Computed values

Q: What does r2SCAN on HSE06 geometries give for C on O's site next to interstitial Cu in alpha-Al2O3 (R-3c) (charge 0, spin 1/2, about C1 symmetry, nucleus: C with 4 Al at 1.90 to 1.99 Å and 1 Cu at 1.91 Å, part of the defect, 1.91 Å from the atom with the most spin)?
A: The net spin within the atom's Voronoi cell is 0.334 electrons.

Task: estimate the HSE06 (relaxed in HSE06) result for chlorine substituting for oxygen in amorphous gallium zinc oxide with Ga:Zn = 5:1 (avg. over sites) (remark: a learned potential made the glass; not checked against measurements).
Answer: charge-state transition level (+/-) under the CBM 0.04 eV